With TASK, we obtain for an O vacancy near the interface of SiO2 on 4H-SiC(11-20) (0.6 Å into the amorphous SiO2 from interface 1) (remark: one site in one model; one charge is only metastable; the same calculation in HSE06 missed its lab check) a +2/+1 CTL referenced to the 4H-SiC VBM of -0.42 eV and a +1/0 CTL referenced to the 4H-SiC VBM of -0.17 eV.